phi-AgIn2, silver-site gallium, 1/8 substitution
functional: SG4
density of electronic states g(E) within roughly 0.4 eV on either side of the Fermi level: 0.361 states/eV per atom

CuSe2Br (P21/c), As substituting for Se (site 1 of 2), 1 in 16
functional: r2SCAN+D3(BJ)-ATM
total magnetic moment per cell: 1 μ_B
maximum spin magnetic moment on a single atom: 0.185 μ_B

hexagonal KNa5P2 (P-6m2)
functional: DFT (PBEsol)
G_Hill: 6.59 GPa
VRH-averaged elastic modulus E: 18.02 GPa
highest zone-center phonon frequency of the computed cell: 245.1 cm⁻¹
νH: 0.367

orthorhombic Ca2YAu2AgIn3 (Amm2), (010)-oriented surface, d_slab = 13.5 Å
functional: r2SCAN+SOC
electron work function: 3.2 eV

Ru5NiAl6 (P4/mmm), Fe substituting for Ru (site 3 of 3), 1 in 20
functional: DFT (PBEsol)
density of electronic states g(E) within roughly 0.4 eV on either side of the Fermi level: 0.655 states/eV per atom
spin polarization ratio near the Fermi energy: -6.88 %
maximum spin magnetic moment on a single atom: 1.198 μ_B

Bi2O2Se (C2/c), (001) surface, 11.5 Å film
functional: vdW-DF3-opt1
remark: doubtful: it includes the strain energy of another functional's geometry
surface energy σ: 0.7 J/m^2

TiCrN (P4/nmm)
functional: MS1
density of electronic states g(E) within roughly 0.2 eV on either side of the Fermi level: 0.581 states/eV per atom

In3GaP2Sb2 (R3m)
functional: DFT-LDA
density of electronic states g(E) within roughly 0.4 eV on either side of the Fermi level: 0.050 states/eV per atom

Au6CuIn2 (P42/mnm)
functional: HSE06 hybrid DFT
remark: doubtful: it includes the strain energy of another functional's geometry
enthalpy of formation: -0.1 eV per atom

SrRu2IrGa4 (R-3m), neutral Ga vacancy (4-fold site), 32-atom cell
functional: r2SCAN meta-GGA
density of electronic states g(E) within roughly 0.4 eV on either side of the Fermi level: 0.541 states/eV per atom

LaCuZnGa2 (I-4m2)
functional: DFT-LDA
density of electronic states g(E) within roughly 0.4 eV on either side of the Fermi level: 0.417 states/eV per atom

Hf3Zr2TiGe3 (Amm2)
functional: r2SCAN meta-GGA
mean interatomic distance between zirconium and its 4 nearest neighbouring atoms: 2.735 Å

trigonal TaSi2 (P3_212), tantalum-site copper, 1/9 substitution
functional: r2SCAN+rVV10
substitutional energy: 3.4 eV

monoclinic As2Se3 (C2/m), arsenic-site titanium (3-fold site), 1/12 substitution
functional: rVV10
remark: doubtful
substitutional energy: -1.8 eV

orthorhombic K2CuNbSe4 (Fddd), (100)-oriented surface, d_slab = 7.1 Å
functional: HISS
remark: doubtful: a missing or small moment may come from starting with too little spin, or none
computed band gap Eg: 0.3 eV

MgHfRh4Zn2 (P4/mmm)
functional: vdW-DF3-opt2
density of electronic states g(E) within roughly 0.4 eV on either side of the Fermi level: 0.410 states/eV per atom

orthorhombic MgHg4SeTe4 (Imm2)
functional: HSE06 hybrid DFT
computed band gap Eg: 0.3 eV

CdAs2 (P21/c), (001) surface, 8.2 Å film
functional: DFT-LDA
remark: doubtful: it includes the strain energy of another functional's geometry
surface energy σ: 0.5 J/m^2

monoclinic Zr6C3N2 (C2/m), (110)-oriented surface, d_slab = 4.7 Å
functional: DFT-LDA
remark: doubtful: it includes the strain energy of another functional's geometry
surface energy σ: 2.8 J/m^2

cubic Na2PdH6 (Fm-3m)
functional: r2SCAN meta-GGA
computed band gap Eg: 3.2 eV

γ-TiAl (P4/mmm), Pb substituting for Ti, 1 in 16
functional: HSE06 hybrid DFT
density of electronic states g(E) within roughly 0.4 eV on either side of the Fermi level: 0.535 states/eV per atom

cubic K2SrNiN6O12 (Fm-3), neutral potassium vacancy, supercell of 44 atoms
functional: DD-RSH-CAM
computed maximum bandgap in the neighbourhood of the Fermi energy: 4.581 eV
total magnetic moment per cell: 3 μ_B
maximum spin magnetic moment on a single atom: 1.695 μ_B

trigonal Cs3RbNa2As2 (P3m1)
functional: r2SCAN meta-GGA
energy of mixing ΔE_mix (reference states: Rb2NaAs and Cs2NaAs, both in space group P63/mmc): 3.453 meV/atom

SiN2 (Pa-3), (110) surface, 9.4 Å film
functional: rSCAN
VBM depth below vacuum: 5.9 eV